Computed values

Crystal  Symmetry  Functional  Remark  Energy relative to the fluorite phase [meV atom⁻¹]
TiH2  P4_2/mnm, No. 136  LDA (VWN)  doubtful: it includes the strain energy of another functional's geometry  259.9